First-principles data

crystal, space group, system, functional, result
orthorhombic Ga2CuRh, Cmme, -, r²SCAN+rVV10, bulk modulus 175 GPa
Sc2Al2Si2C5, R-3m, -, r²SCAN, shear modulus 142 GPa; Young's modulus 337 GPa
tetragonal IrTi2O6, P42/mnm, -, PBEsol, formation energy -2.3 eV per atom
BaSO4, Pnma, (210) surface, r²SCAN, ionization potential 7.1 eV
rhombohedral LaFeO3, R-3c, (10-14) surface, the study of adsorption in HSE06 (starting from r²SCAN's structures), adsorption energy of OH by HSE06 0.79 eV
CsCl-type InRh, Pm-3m, -, r²SCAN, formation energy -0.5 eV per atom
tetragonal W2Ta14Sb, I4/mmm, -, r²SCAN+rVV10, net magnetic moment 0.0 μB per atom
K6Li4Ba5Mg5H30, P1, -, "r²SCAN+U ΔSCF, scaled to measurement", estimated energy of Ce³⁺'s lowest 4f-5d absorption 3.09 eV
rhombohedral Pt3Pd5As16, R-3, -, r²SCAN, volume 18 Å³ per atom
TaReIr2, Pmm2, -, "r²SCAN, from the Fermi surface", mean plasma frequency 5.54 eV
monoclinic Zr11ScN16, Pm, -, r²SCAN, bulk modulus 211 GPa
MgAgAs-type PtTiGe, -, -, r²SCAN+rVV10, density 10.05 g/cm³; energy above competing phases -211 meV/atom; cohesive energy 5.99 eV/atom